Zr₂HfGaN₄ (#10) by DFT-PBEsol -> lowest Γ-point phonon frequency excluding acoustic modes (imaginary reported as negative) 105.0 cm⁻¹
TaLi₃Se₄ (#121) by DFT-PBEsol -> lowest Γ-point phonon frequency excluding acoustic modes (imaginary reported as negative) 43.41 cm⁻¹
Cs2NbI6 (Fm-3m) by DFT-PBEsol -> lowest Γ-point phonon frequency excluding acoustic modes (imaginary reported as negative) 24.67 cm⁻¹
Cu3IrCd8 (Pm-3m) by PET-OMat-S (machine-learned potential) -> lowest Γ-point phonon frequency excluding acoustic modes (imaginary reported as negative) 64.23 cm⁻¹
CrTi₂N₃ (#139) by DFT-PBEsol -> lowest Γ-point phonon frequency excluding acoustic modes (imaginary reported as negative) 168.7 cm⁻¹
Al₂Mg₂Se₃Te₂ (#164) by PET-OMAD-S+D3(BJ) (machine-learned potential) -> lowest Γ-point phonon frequency excluding acoustic modes (imaginary reported as negative) 32.46 cm⁻¹
Co₄Ti₃ (#139) by SevenNet-l3i5 (machine-learned potential) (remark: doubtful: it relaxed to a cell whose proportions differ from the given one's by over 8%) -> lowest Γ-point phonon frequency excluding acoustic modes (imaginary reported as negative) 106.3 cm⁻¹
CH₃N₃O₂Se (#2), at 8 GPa by r²SCAN+D3(BJ) -> lowest Γ-point phonon frequency excluding acoustic modes (imaginary reported as negative) 60.35 cm⁻¹
Ni₅CuFe (#44) by SevenNet-0 (machine-learned potential) -> lowest Γ-point phonon frequency excluding acoustic modes (imaginary reported as negative) 68.72 cm⁻¹
BiGaPd₂Hf₂ (#115) by PET-OMat-S+D3(BJ) (machine-learned potential) -> lowest Γ-point phonon frequency excluding acoustic modes (imaginary reported as negative) 91.05 cm⁻¹
Ni₅Ir (#65) by SevenNet-0 (machine-learned potential) -> lowest Γ-point phonon frequency excluding acoustic modes (imaginary reported as negative) 139.4 cm⁻¹
Al₅PtTi₄ (#123) by PET-OMat-S (machine-learned potential) -> lowest Γ-point phonon frequency excluding acoustic modes (imaginary reported as negative) 61.38 cm⁻¹
SnAu₂Pd₂ (#156) by MACE-MPA-0 (machine-learned potential) -> lowest Γ-point phonon frequency excluding acoustic modes (imaginary reported as negative) 51.87 cm⁻¹
C₄H₅N₃O₂ (#1), at 1.5 GPa by r²SCAN+D3(BJ) -> lowest Γ-point phonon frequency excluding acoustic modes (imaginary reported as negative) 92.75 cm⁻¹
ScMnIr4 (F-43m) by SevenNet-0 (machine-learned potential) (remark: not the ground state) -> lowest Γ-point phonon frequency excluding acoustic modes (imaginary reported as negative) 33.70 cm⁻¹
Ru₃ZrN₄ (#65) by MACE-MPA-0 (machine-learned potential) -> lowest Γ-point phonon frequency excluding acoustic modes (imaginary reported as negative) -352.1 cm⁻¹